Computed values

## H interstitial near the amorphous Al2O3/amorphous InGaZn4O7 interface, depth of 2.1 Å in amorphous InGaZn4O7 from interface 2, 1 O neighbor(s) in charge state +1, 1 O neighbor(s) in charge state -1
r2SCAN results
remark: one site in one model; one charge is only metastable; the glass itself may hold the carrier; includes a wider rearrangement of the stack; the H stays a proton, with its electrons on the stack's own atoms; not converged with the cell's size; its depth differs with its charge; the same calculation in HSE06 missed its lab check
+1/-1 CTL referenced to the VBM of amorphous InGaZn4O7: 2.14 eV

## O vacancy with added H near the amorphous HfO2/amorphous InGaZn4O7 interface, d_int = 1.0 Å (in a-HfO2, from interface #1)
r2SCAN results
remark: one site in one model; one charge is only metastable; the passivant doesn't stay bonded at the defect; includes a wider rearrangement of the stack; its depth differs with its charge; the same calculation in HSE06 missed its lab check
+3/+1 CTL referenced to the VBM of amorphous InGaZn4O7: 1.91 eV